Calculated properties

Calculations on a Pca2_1 Hf₀.₅Zr₀.₅O₂ (111) slab in vacuum (6 cation layers) (polar axis c, Hf and Zr in alternate planes, with 1 × (OH⁻ added on the positive face and H⁺ added on the negative face), doped with 2 Gd for Hf and 1 O vacancy per 45 Å² cell, dopants in the middle layers) with r²SCAN+rVV10 (remark: not checked against measurements; the doped film is only metastable) yield a mean effective coordination number of Gd of 7.7, a mean bond length of Gd of 2.353 Å, a mean Bader charge of Gd of 2.13 e, a shortest distance from Gd to Gd of 3.66 Å, a shortest distance from Gd to O vacancy of 3.46 Å and a mean change in the bond vectors far from the dopants of 0.11 Å.